| formula | symmetry | system | method | remark | result |
|---|---|---|---|---|---|
| 2H-MoS2 (P63/mmc) with Br on 2.08% of the S sites (7.7×10²⁰ cm⁻³) | - | bulk layered crystal, periodic array of neutral dopants, at the undoped r2SCAN+rVV10 lattice, site symmetry 3m, no spin-orbit coupling | LAK on r2SCAN+rVV10 geometries | not checked against measurements; another form is close in energy, and other methods may prefer it | fraction of the conduction band edge state on bromine 1.5 %; Ec(minority spin) − Ec(majority spin) 0.062 eV |
| tetragonal HfSiO4 | I41/amd | B substitutional on Si paired with a P substitutional on Si (BSi–PSi), charge -1, spin 1/2, about C1 symmetry, nucleus: P with 4 O at 1.60 to 1.68 Å, part of the defect and with the most spin | DD-PBE0 on HSE06 geometries | this charge is never the stable one | Voronoi spin population of the atom 0.482 electrons |
| first intermediate in the aqueous cleavage of the Si-O bond of Si(OH)3-OAs(OH)2 (a cluster model of arsenic-doped oxide) by two HF | - | 3 further explicit waters, etchant at 1 mol/L, its parts already together, associative path; at this point: adduct | B3LYP-D4/C-PCM | - | Si–O(leaving group) distance 1.674 Å; new Si–F bond length 1.744 Å; angle between the newly bound group and the leaving group at the reaction center 91 deg |
| β-Ga2O3 | C2/m | Ge substitutional on Ga paired with an O self-interstitial (Ge(Ga)–O(i)), charge 0, spin 1/2, on the Ga site with 4 O at a mean 1.84 Å, about C1 symmetry, nucleus: Ga with 6 O at 1.93 to 2.07 Å, 2.89 Å from the atom with the most spin | DD-PBE0 on HSE06 geometries | this charge is never the stable one | ⁶⁹Ga quadrupole coupling constant -12.1 MHz; Voronoi spin population of the atom -0.004 electrons |
| C-type Y2O3 | - | F substitutional on O paired with a Ge substitutional on Y (FO–GeY), minimum-energy configuration at every charge state | HSE | not checked against measurements | lowest principal value of the defect elastic dipole, q = +2, Fermi energy at the valence-band maximum (expansion positive) -9.4 eV; intermediate principal value of the elastic dipole tensor (positive = expansive) for charge state +2, Fermi level at the VBM -8.8 eV; most positive principal value of the elastic dipole tensor for charge state +2, Fermi level pinned at the VBM (positive for an expansive defect) -5.4 eV |
| ZnEt2 adsorbed on GaN(0001), with three Cl for every four top Ga atoms | - | associative (non-dissociative) adsorption at 0.95 nm⁻² | ωB97M-V//r2SCAN+rVV10 | not checked against measurements; the slab has an unscreened polarization field | electronic adsorption energy ΔE_ads, exothermic negative -0.52 eV |
| α-cristobalite SiO2(101) with 4.9 single silanols per nm², after adding 4.9 HCl per nm² | - | one impact of a neutral 50 eV Ar atom, incident along the normal, aimed at a point 0.1 Å from the highest Si atom, on a line that passes 1.42 Å from Cl 2.3 Å above the top and 0.07 Å from H 0.8 Å above the top, slab at 0 K, depths below the host's highest atom, negative above it | r2SCAN molecular dynamics | one trajectory, not a mean | Ek(slab) after 0.8 fs 0.00 eV; Ek(slab) after 5 fs 0.00 eV; Ek(slab) after 9.2 fs 0.01 eV; Ek(slab) after 13.4 fs 0.16 eV; Ek(slab) after 17.7 fs 1.80 eV; Ek(slab) after 22.4 fs 6.58 eV |
| amorphous ternary oxide containing gallium and zinc in a mole ratio of 5 to 1 | - | O atom (bonded to 2 Ga and 1 Zn; 2.67 Å from the defect) at an O vacancy holding one H (charge +1; as H on metal; the missing O was bonded to 3 Ga; nearest metals Ga at 1.6 Å, Ga at 1.9 Å, Ga at 2.3 Å, Ga at 3.2 Å and Ga at 3.6 Å) | r²SCAN | not checked against measurements; a learned potential made the glass; includes a lasting rearrangement of the glass; without the cell's charged background, about 0.2 eV higher per unit of positive charge; with the core hole its sign may differ | initial-state contribution to the O 1s binding energy shift from the average over O atoms in the defect-free film -0.15 eV; O 1s binding energy shift in the initial-state approximation, relative to the same atom without the defect -0.37 eV |